Computed values

| Formula | Space group | System | Method | Remark | Result |
|---|---|---|---|---|---|
| the reaction SiH2N(CH3)2* → N(CH3)2* + SiH2* on Mo(110) | - | - | optB88-vdW//rev-vdW-DF2 | not checked against measurements | ΔE_rxn (species adsorbed separately) -0.25 eV |
| LiPdH | P4/mmm | r2SCAN structure | PBEsol + Boltzmann transport with a constant mean free path | not checked against measurements | orbital MR (B ⊥ I, Bλ = 100 T nm, three-axis average) 0.18 %; orbital MR (B ⊥ I, Bλ = 1000 T nm, three-axis average) 9.6 %; longitudinal orbital MR ratio [ρ(B) − ρ(0)]/ρ(0) at Bℓ = 100 T nm, three-axis mean 0.013 %; longitudinal orbital MR ratio [ρ(B) − ρ(0)]/ρ(0) at Bℓ = 1000 T nm, three-axis mean 0.75 % |
| Sc3Cu4Ge4 | Immm, No. 71 | crystal structure from r²SCAN, cell edges a, b, c in order of increasing length | hybrid DFT (HSE06) | - | Sharvin conductance per unit area through the (001) plane 0.180 ×10¹⁵ S/m²; Sharvin conductance per unit area through the (100) plane 0.293 ×10¹⁵ S/m²; Sharvin conductance per unit area through the (010) plane 0.244 ×10¹⁵ S/m²; Sharvin conductance per unit area through the (110) plane 0.295 ×10¹⁵ S/m²; Sharvin conductance per unit area through the (101) plane 0.288 ×10¹⁵ S/m²; Sharvin conductance per unit area through the (011) plane 0.242 ×10¹⁵ S/m² |
| Ta5 cluster adsorbed on clean GaN(10-10) | - | unreacted with the surface | rev-vdW-DF2 | the same calculation in r2SCAN+rVV10 missed its lab check; a larger cell may hold a lower, longer shape; rests on an intact structure that is metastable against reacting with the surface | energy of the heaped or upright form less the flat-lying form 0.55 eV |
| amorphous SiO2 on amorphous InGaZnO4 (model 2) | - | O atom (bonded to 1 H at 0.98 Å and 1 Si at 1.66 Å with an angle of 114°; bonded to the added H; 0.5 Å into the amorphous InGaZnO4 from the interface) at an O vacancy with added H (charge +3; 0.4 Å into the amorphous InGaZnO4 from the interface) in a stack | r²SCAN ΔSCF on HSE06 geometries | atoms' shifts narrowly missed their lab check; one small model of the interface; includes a wider rearrangement of the stack; atoms move off their sites; the passivant doesn't stay bonded at the defect | EB(O 1s, with defect) − EB(O 1s, same atom without defect) 2.84 eV |
| solid Ta(NtBu)(NMe2)3 | - | molecular crystal, space group R-3, 2 formula units per primitive cell, hypothetical packing copied from the Nb analogue, an ordered model of a disordered crystal | rev-vdW-DF2 | this method missed its lab check on differences between like compounds; melting and decomposition are ignored; this method overstates metal-organics' vapor pressures, on average over tenfold; this functional's sublimation energies depend on the pseudopotentials | vapour pressure at 25 °C expressed as log₁₀(p/Pa) -0.6; vapour pressure at 75 °C expressed as log₁₀(p/Pa) 1.9; vapour pressure at 125 °C expressed as log₁₀(p/Pa) 3.7; temperature at which the vapour pressure of the solid reaches 1 Torr 354 K |
| gas-phase electron-impact dissociative ionization As(OH)3 + e⁻ → OH⁺ + As(OH)2 + 2e⁻ | - | - | r²SCAN-D4//ωB97X-D3(BJ) | not checked against measurements | reaction threshold energy from thermochemistry at 0 K 16.78 eV |
| SiO2 on Si0.75Ge0.25(001) biaxially strained to the Si lattice constant | - | O atom (bonded to 2 Si at 1.64 to 1.65 Å with an angle of 152°; 1.5 Å from the defect's centre; 1.0 Å into the amorphous SiO2 from the interface) at a Ge vacancy (charge 0; 0.5 Å into the Si0.75Ge0.25 from the interface) in a stack | r²SCAN ΔSCF on HSE06 geometries | atoms' shifts narrowly missed their lab check; one small model of the interface; the alloy is an ordered stand-in; atoms move off their sites | O 1s XPS peak shift toward higher binding energy from the average position inside the amorphous SiO2 before the defect is introduced -0.58 eV |
| F-for-O substitution in amorphous Ga-Zn oxide with 5 Ga to every 1 Zn | - | in place of an O atom that had three Ga nearest neighbors at 1.84, 1.92 and 1.96 Å | DFT (r2SCAN) | a learned potential made the glass; not checked against measurements; one site in one model | incorporation energy of ½F2 into the O vacancy (initial charge 0, final charge +1, Fermi energy at the CBM, negative if exothermic) -4.72 eV; incorporation energy of ½F2 into the O vacancy (initial charge +2, final charge +1, Fermi energy at the CBM, negative if exothermic) -4.52 eV |
| near-interface O vacancy in SiO2/4H-SiC(11-20) | - | d = 4.9 Å from interface 1 into a-SiO2, local coordination 2 × Si | HISS | one site in one model; a metastable level in HSE06; not converged with the cell's size; the same calculation in HSE06 missed its lab check | Et − Ev (+2/+1), 4H-SiC 2.47 eV |
| O interstitial in an amorphous In-Ga mixed oxide (In:Ga = 2:1 by moles of metal) | - | Fermi level at the CBM, chemical potential set by ½O2, site forming a peroxide-type O–O dimer in the 0 charge state, one atom with bond lengths of 2.07 Å to Ga and 2.31 and 2.55 Å to In, the other 2.14 and 2.19 Å to In | DFT (r2SCAN) | a learned potential made the glass; not checked against measurements, and a related check on crystals missed; a single hole may be bound too weakly; one site in one model | E_f (q = -1) 0.58 eV |
| clean W(110) surface | - | reaction MoOF4 → MoOF3* + F*, 1.13 nm² supercell | r²SCAN+rVV10 | this method missed its lab check on barriers; a lower path may exist; other bonds change too; the adsorbed molecule has a nearly broken bond | activation barrier relative to the adsorbed state 0.05 eV |
| Ru | P63/mmc, No. 194 | Be substituting for Ru at the unstable stacking fault for 1/3[1-100] slip on (0001) | DFT (r2SCAN) | not checked against measurements; the reference site may not be converged | segregation energy at the site closest to the fault plane (negative = bound) -0.458 eV; Δγ per 1% of sites (dilute random solution estimate) -20.1 mJ/m² |
| amorphous phase of In-Ga-Zn-O with 1:4:1 cation stoichiometry | - | Ga atom (bonded to 4 O; 3.72 Å from the defect) at an O vacancy holding one H (charge +1; as H on metal; the missing O was bonded to 3 Ga; nearest metals Ga at 1.8 Å, Ga at 2.0 Å, Ga at 2.2 Å, Ga at 3.1 Å and Zn at 3.1 Å) | HSE06 on r²SCAN geometries | such values missed their lab check; a learned potential made the glass; the sign means little, as η is near 1 | ⁷¹Ga NMR quadrupolar coupling parameter C_Q -27.7 MHz |
| gas-phase reaction Al(CH3CH(CH2)CH3)2(CH2CHCH2) → Al(CH3CH(CH2)CH3)(CH2CHCH2) + CH3CH(CH2)CH3 | - | - | CCSD(T)//PBE0-D3(BJ) | not checked against measurements | enthalpy change for the reaction at 298 K 314.5 kJ mol⁻¹ |
| C6H6 adsorbed on the N/Ti-terminated TiN(100) surface | - | - | optB88-vdW//rev-vdW-DF2 | the same calculation in rev-vdW-DF2 missed its lab check | adsorption energy E_ads (negative = bound) -0.77 eV; formation energy with CH4(g) and H2(g) as reference states 5.50 eV |